When K2PbGeBr6 (R3, No. 146) is calculated with r2SCAN+rVV10, the occupation n_3p per K atom is 6.0, the occupied K 3p band center relative to the valence band maximum is -13.38 eV, the occupation n_6s per Pb atom is 2.0, the occupied Pb 6s band center relative to the valence band maximum is -7.39 eV, the occupation n_6p per Pb atom is 1.4 and the occupation n_4s per Ge atom is 1.9. When BaAu2SiS4 (I222, No. 23) is calculated with r2SCAN+rVV10, the occupation n_5p per Ba atom is 6.0, the occupied Ba 5p band center relative to the valence band maximum is -13.41 eV, the occupation n_5d per Au atom is 9.6, the occupied Au 5d band center relative to the valence band maximum is -3.71 eV, the occupation n_3p per Si atom is 2.2 and the occupation n_3p per S atom is 4.8. When Sm2NiMnO6 (P21/c) is calculated with r2SCAN+U, the occupation n_2p per O atom is 5.0 and the occupied O 2p band center relative to the valence band maximum is -2.66 eV. When K2WO2F4 (C2/m, No. 12) is calculated with r2SCAN meta-GGA, the occupation n_3p per K atom is 6.0, the occupied K 3p band center relative to the valence band maximum is -11.23 eV, the occupation n_5d per W atom is 3.0, the occupied W 5d band center relative to the valence band maximum is -4.48 eV, the occupation n_2p per O atom is 4.9 and the occupied O 2p band center relative to the valence band maximum is -1.04 eV. When Ti4ZnC2 (Cmcm) is calculated with r2SCAN meta-GGA, the occupation n_3d per Ti atom is 2.9, the DOS-weighted average of E − EF over occupied Ti 3d states is -1.97 eV, the occupation n_3d per Zn atom is 9.9, the DOS-weighted average of E − EF over occupied Zn 3d states is -7.25 eV, the occupation n_2p per C atom is 3.4 and the DOS-weighted average of E − EF over occupied C 2p states is -3.17 eV. We ran r2SCAN meta-GGA on EuGaTeO6 (P312) and found that its occupation n_2p per O atom is 4.9 and its occupied O 2p band center relative to the valence band maximum is -2.30 eV. We ran r2SCAN meta-GGA on Au2AgGa (P21/c) and found that its occupation n_5d per Au atom is 9.7, its DOS-weighted average of E − EF over occupied Au 5d states is -4.79 eV, its occupation n_4d per Ag atom is 9.8, its DOS-weighted average of E − EF over occupied Ag 4d states is -4.76 eV, its occupation n_4s per Ga atom is 1.4 and its DOS-weighted average of E − EF over occupied Ga 4s states is -6.32 eV. We ran r2SCAN meta-GGA on La2Mg4NiPt (Amm2) and found that its occupation n_5d per Pt atom is 9.2 and its DOS-weighted average of E − EF over occupied Pt 5d states is -3.52 eV. When CuSiP2 (I-42d, No. 122) is calculated with r2SCAN meta-GGA, the occupation n_3d per Cu atom is 9.6, the DOS-weighted average of E − EF over occupied Cu 3d states is -3.19 eV, the occupation n_3p per Si atom is 2.5, the occupation n_3p per P atom is 3.8 and the DOS-weighted average of E − EF over occupied P 3p states is -3.54 eV. We ran r2SCAN meta-GGA on Ca2RhCu3Ge4 (P-4m2, No. 115) and found that its occupation n_4d per Rh atom is 8.5, its DOS-weighted average of E − EF over occupied Rh 4d states is -2.83 eV, its occupation n_3d per Cu atom is 9.7, its DOS-weighted average of E − EF over occupied Cu 3d states is -3.61 eV, its occupation n_4s per Ge atom is 1.6 and its DOS-weighted average of E − EF over occupied Ge 4s states is -8.83 eV. When Ag2MnV2Se6 (C2/m, No. 12) is calculated with r2SCAN meta-GGA, the occupation n_4p per Se atom is 4.6 and the DOS-weighted average of E − EF over occupied Se 4p states is -3.18 eV. We ran r2SCAN+rVV10 on KBaHI2 (P4/nmm, No. 129) and found that its occupation n_5p per I atom is 5.7 and its occupied I 5p band center relative to the valence band maximum is -1.60 eV. We ran r2SCAN meta-GGA on CeCm4O10 (I4/mmm) and found that its Cm 5f electron count per atom (filled states) is 6.8, its centroid of the occupied Cm 5f PDOS (EF = 0) is -1.95 eV, its occupation n_2p per O atom is 4.7 and its DOS-weighted average of E − EF over occupied O 2p states is -2.66 eV. We ran r2SCAN meta-GGA on Ni2PdGe4 (R-3m) and found that its occupation n_4p per Ge atom is 2.7 and its DOS-weighted average of E − EF over occupied Ge 4p states is -4.03 eV. When Mn7SnN2 (P4/mmm, No. 123) is calculated with r2SCAN meta-GGA, the occupation n_2p per N atom is 4.4 and the DOS-weighted average of E − EF over occupied N 2p states is -6.06 eV. When AgNb2Se2S4 (C2/m, No. 12) is calculated with r2SCAN+rVV10, the occupation n_4d per Ag atom is 9.6, the DOS-weighted average of E − EF over occupied Ag 4d states is -5.15 eV, the occupation n_4d per Nb atom is 3.9, the occupation n_4p per Se atom is 4.3, the DOS-weighted average of E − EF over occupied Se 4p states is -3.03 eV and the occupation n_3p per S atom is 4.4.